- InGaZnO4 (amorphous, low density, 5.24 g/cm³), H atom (neighbours Zn at 1.64 Å (which has 3 O); nearest O at 2.53 and 2.71 Å) with the most spin in its sphere at an O vacancy holding two H (charge +1; as two H on metals; the missing O was bonded to 2 Ga and 2 Zn; nearest metals Ga at 1.8 Å, Zn at 2.1 Å, Ga at 2.7 Å, Zn at 3.0 Å and Zn at 3.6 Å): LAK on r²SCAN geometries (remark: a learned potential made the glass; the structure isn't a minimum in HSE06; this form is never the stable one in HSE06) s-channel spin population in the atom's projector augmented-wave sphere 0.207 electrons